First-principles data

The reaction N-H* + HfCl4 → N-HfCl3* + HCl (first ligand exchange) on aminated monoclinic HfO2(001), with 3.8 bridging NH2 and 3.8 bridging OH per nm² (1.06 nm² surface cell) was studied in r²SCAN+rVV10, where its ZPE correction to the adsorption energy of the unreacted adsorbed state equals 0.03 eV.
Within r²SCAN+rVV10, the etch step SF4(g) → F (on 1 Ge) + SF3 (on 1 Ge) (SF4 breaking its S-F bond) on Ge(100) (clean, p(2×2), buckled dimers) (1.28 nm² surface cell) is found to have a zero-point energy correction to the adsorption energy prior to reaction of 0 eV and a ZPE correction to the reaction energy (separated reactants → product) of -0.01 eV.
Within r²SCAN+rVV10, the etch step ClF3(g) → ClF2 (on 1 O) + F (on 1 Ti) (ClF3 breaking its Cl-F bond) on clean rutile TiO2(110) surface (1.15 nm² surface cell) (remark: sensitive to the slab's thickness) is found to have a ZPE correction to the adsorption energy before reaction of 0.02 eV and a zero-point energy correction to the reaction energy, from separated reactants to product of 0.02 eV.
Within r²SCAN+rVV10, the reaction SiHCl3(g) → SiHCl2* + Cl* (dissociative adsorption; SiHCl2 goes to the C atom and Cl to the Si atom) at an atom of a step's edge and the lower terrace's nearest (bare Si and bare C) on 4H-SiC(000-1) with single-bilayer steps and hydrogen passivation everywhere but the reaction site (2.62 nm² surface cell) is found to have a ZPE correction to the adsorption energy of the unreacted adsorbed state of 0.01 eV and a zero-point energy correction to the reaction energy from the separated reactants to the product of 0.07 eV.
Within r²SCAN+rVV10, the reaction O-SiH2(NEt2)* + NH2 → O-SiH2(NEtCHMe)* + NH3 (hydrogen abstraction by a radical; following O-H* + SiH2(NEt2)2 → O-SiH2(NEt2)* + HNEt2; the grafted Si is bonded to one O of the surface) on α-cristobalite SiO2(101) surface with 4.9 single silanol groups/nm² (1.63 nm² supercell) (remark: no other adsorption site was searched) is found to have a ZPE correction to the pre-reaction adsorption energy of 0.05 eV.
The etch step F2(g) → F (on a further Ge) + F (on the site's own Ge), with none of the surface's bonds parted (the first reaction of F2 near the Ge-Si dimer bond of (*Ge)2(*SiF)GeF) on Si0.5Ge0.5(100)-(2×1), with one F on each dimer atom (1.22 nm² surface cell) was studied in r²SCAN+rVV10 (remark: one random arrangement of the alloy), where its ZPE correction to the adsorption energy before reaction equals 0.03 eV.
Within r²SCAN+rVV10, the reaction Hf(NEtMe)4 → Hf(NEtMe)3* + NEtMe* (dissociative adsorption) on bare monoclinic ZrO2(-111) (1.33 nm² cell) (remark: a more strongly bound state lies off this path) is found to have a ZPE correction to the adsorption energy of the unreacted adsorbed state of -0.01 eV.
The etch step (*Si)2(*SiH)GeH + HCl(g) → (*Si)2GeHCl + *SiH2 (HCl breaking the Ge-Si dimer bond; Ge in place of the reacting Si atom) on H-terminated Si(100)-(2×1), one H per dimer atom (1.18 nm² surface cell) was studied in r²SCAN+rVV10, where its ZPE correction to the adsorption energy before reaction equals 0.03 eV and its zero-point energy correction to the reaction energy, from separated reactants to product equals 0.06 eV.
The reaction N-H* + AlMe3 → N-AlMe2* + CH4 (first ligand exchange) on AlN(10-10) with NH2 on every surface Al and H on every surface N, one per atom (0.93 nm² surface cell) was studied in r²SCAN+rVV10, where its ZPE correction to the adsorption energy of the unreacted adsorbed state equals 0.06 eV.
Within r²SCAN+rVV10, the etch step (*N)2(*NH)Si(OH) + HCl(g) → (*N)2SiCl(OH)···*NH2 (HCl adding across the Si-N back bond (to *NH)) on β-Si3N4(0001) slab capped with 6.0 NH2/nm² and 6.0 NH/nm² (1.50 nm² surface cell) is found to have a zero-point energy correction to the adsorption energy prior to reaction of 0.03 eV.
The etch step *Ga + *OH + HBr(g) → *Ga-Br + H2O(g) (HBr turning OH into H2O, with its Br going to Ga) on amorphous InGaZnO4 surface with 6.9 OH nm⁻² (1.16 nm² surface cell) was studied in r²SCAN+rVV10 (remark: one patch of a glass that a learned potential made; the surface is metastable, as it has a lower form), where its ZPE correction to the adsorption energy before reaction equals 0.04 eV and its ΔZPE of reaction (separated reactants → separated products) equals 0.06 eV.
The ligand transfer F* + TiCl4 → Cl* + TiFCl3, which hands Cl to a top Hf atom (originally bonded to 6 F) on (100) surface of HfF4 (1.52 nm² surface cell) was studied in r²SCAN+rVV10, where its ZPE correction to the adsorption energy before reaction equals 0.05 eV and its ΔZPE of reaction (separated reactants → separated products) equals 0.00 eV.